Calculated properties

1. Ba2KOSb [P4/mmm]: HSE calculated energy gap 0.87 eV
2. ordered AgAlSeTe0.5S0.5 [P1], at 2 GPa: CAM-B3LYP calculated energy gap 5.07 eV
3. CoMo2Rh [Pmmm], [001] axis strained by +3.6%, remaining dimensions unchanged: BLYP calculated energy gap 0.00 eV
4. LaMo2Ga2C [P4/mmm], on the lattice of LaMo2Si2C: HSE calculated energy gap 0.00 eV
5. ordered ScZr0.5Ti0.5Cu4 [I4/mmm]: HSE calculated energy gap 0.00 eV
6. β-BeO, uniaxial [100] strain of +4.5%: TASK calculated energy gap 9.39 eV [experimental value: unstrained BeO (P63mc): band gap = 10.6 eV]
7. LuGaAl2O6 [R3m]: HISS calculated energy gap 5.69 eV
8. B2NbTi [Pm]: MS-PBEl calculated energy gap 0.00 eV
9. CGeSi6 [R3m], at 10 GPa: HSE calculated energy gap 0.00 eV
10. ordered Sn0.5Si0.5O2 [Cmmm], +3% isotropic strain within the (010) plane: HSE calculated energy gap 3.30 eV
11. S4Sr [C2/c]: HSE calculated energy gap 0.00 eV
12. Pd2CuIn [P4/mmm]: r²SCAN calculated energy gap 0.00 eV
13. As2S3 [Pnma]: DSH calculated energy gap 1.77 eV [experimental value: As2S3 (amorphous): optical gap = 2.22 eV]
14. CN4Ta3Ti2 [P-6m2]: PBEsol+SOC calculated energy gap 0.00 eV
15. LaNRu2Si2 [I4/mmm]: HISS+SOC calculated energy gap 0.00 eV
16. orthorhombic BeSiN2 [Pna21], -1.6% biaxial strain in the (001) plane: r²SCAN calculated energy gap 5.63 eV
17. FePt2Hg [P4/mmm]: HISS calculated energy gap 0.00 eV
18. Cr3N2 [R-3m], on the lattice of Mo3N2: HSE calculated energy gap 0.00 eV
19. TiSi2-type Ge2Ti, uniaxial [001] strain of -1.5%: r²SCAN calculated energy gap 0.00 eV [experimental value: unstrained Ge2Ti (Fddd): band gap = 0 eV (metallic, no gap)]
20. polar orthorhombic HfO2 [Pca2_1], [001] axis strained by -4.5%, remaining dimensions unchanged: HSE calculated energy gap 6.20 eV [experimental value: HfO2 (phase not stated): band gap = 5.6 eV (approximate, gate dielectric)]
21. LiBaBi [P4/nmm]: HSE03 calculated energy gap 0.54 eV
22. HfZr2Pt3Ga3 [Amm2]: DFT-LDA calculated energy gap 0.00 eV
23. orthorhombic Mo2O8Zr, [001] axis strained by +2%, remaining dimensions unchanged: HSE calculated energy gap 4.71 eV
24. Ag4Bi3InSb4 [Pm]: OFR2 (remark: doubtful: it relaxed to a cell whose proportions differ from the given one's by over 8%) calculated energy gap 0.00 eV
25. Au6In3Nb2Ta [Cmmm]: DFT-LDA calculated energy gap 0.00 eV
26. AuPdSn4 [P4/mmm]: HISS calculated energy gap 0.00 eV
27. chalcopyrite As2SnZn, +1% biaxial strain in (001), no Poisson relaxation: PBEsol+D3 calculated energy gap 0.00 eV [experimental value: unstrained As2SnZn (I-42d): band gap = 0.7 eV]
28. ordered Mg0.4Zn0.6S0.2Te0.8 [R3m], +1.5% isotropic strain within the (11-20) plane: CAM-B3LYP calculated energy gap 4.41 eV
29. ZnMg3SeS3 [Pmm2]: HISS calculated energy gap 4.07 eV
30. Ge5Si [P3m1]: GFN1-xTB (tight binding) calculated energy gap 0.23 eV
31. GeSi3C6 [Cm], at 10 GPa: r2SCAN+SOC calculated energy gap 0.00 eV
32. ordered Ge0.75Si0.25 [P3m1], -1% isotropic strain within the (0001) plane: HSE calculated energy gap 0.66 eV